DFT results

At the GFN1-xTB (tight binding) level, rhombohedral Ga4Al3As7 (R3m, #160) (R3m order with 29% unlike pairs) shows an energy difference ΔE with respect to the R3m arrangement having 14% dissimilar-atom pairs of -7.292 meV/atom.